DFT results

Ta-Pd-Cu compound TaPd2Cu [#123], using the TaAu2Cu cell parameters; GGA-PBEsol; theoretical band-gap energy: 0.00 eV
indium tin antimonide InSnSb [#107]; SCAN+rVV10; theoretical band-gap energy: 0.00 eV
Pb7S5Se2 [#12], -1.5% equibiaxial strain in (001); r²SCAN; elastic strain energy: 3.755 meV/atom; mean biaxial stress (tension positive): -1.483 GPa
Pt3Au8 [C2/m]; EAM (force field); lowest q = 0 optical phonon frequency ν_opt (minus sign if imaginary): 35.41 cm-1
MnF3 [Pm-3m], no spin; GGA-PBEsol; a: 3.717 Å; mass per unit volume: 3.619 g/cc; ⟨dNN⟩: 1.859 Å [observed: MnF3 (triclinic, distorted rhombohedral, P-1): density = 3.66 g/cm³ (powder, X-ray diffraction)]
Hg5ZnSTe5 [#156]; Stillinger-Weber (force field); incompressibility: 48 GPa
fluorite-type AuIn2, +5.4% shear deformation between [001] and [110]; r²SCAN; ⟨dNN⟩: 2.812 Å; shortest center-to-vertex distance in the In coordination polyhedron: 2.812 Å; maximum distance from In to its first-shell neighbors: 2.882 Å
Nb2SbO7F [#65], (001) plane strained biaxially by +3%, remaining dimensions unchanged; r²SCAN; theoretical minimum direct band gap: 2.164 eV
C12H6S6 [C2/c]; HSE06+D3(BJ); electron effective mass m*: 1.80 m₀
Si4H8N2S2 [#15]; HSE; theoretical band-gap energy: 4.28 eV
C4H21NO6 [#11]; DD-r2SCANH; theoretical band-gap energy: 8.71 eV
Hf3TiPd12 [P-3m1]; HSE; formation energy from the elements: -0.97 eV atom⁻¹